First-principles data

InGaZnO4 in a low-density amorphous state at 5.24 g/cm³, O atom (bonded to 2 Ga and 2 Zn; to 2 Ga and 1 Zn without the defect; 2.88 Å from the defect) at an O vacancy (charge 0; the missing O was bonded to 1 In, 1 Ga and 1 Zn; nearest metals In at 1.4 Å, Ga at 1.4 Å, Zn at 2.6 Å, Zn at 3.4 Å and Zn at 3.5 Å) / r²SCAN (remark: not checked against measurements; a learned potential made the glass; with the core hole its sign may differ) / initial-state ΔBE(O 1s) vs. the O mean in the defect-free film: 0.74 eV / ΔEB(O 1s, initial state) with respect to the same site in the defect-free cell: 0.32 eV